DFT results

α-cristobalite SiO2(101) at a single-silanol coverage of 4.9 groups/nm², etch step (*O)3Si(NH2) + HCl(g) → (*O)2SiCl(NH2) + *OH (HCl breaking the Si-O back bond), 1.63 nm² slab model by r2SCAN+rVV10 (remark: this method missed its lab check on barriers; a higher saddle may lie on the way; a proton is already shared or passed in the adsorbed state) => activation barrier (from the adsorbed state) 1.94 eV, overall barrier (largest rise from any state to a later one) 1.94 eV